DFT results

According to r²SCAN, Sn on Se's site in Zn4SeS3 in P-43m (an ordered alloy) has a Bader charge of the Sn atom (defect charge +4) of 1.06 e, a Bader charge of the Sn atom (defect charge +1) of 0.06 e, a Bader charge of the Sn atom (defect charge 0) of -0.13 e, a Bader charge of the Sn atom (defect charge -1) of -0.27 e and a Bader charge of the Sn atom (defect charge -2) of -0.35 e.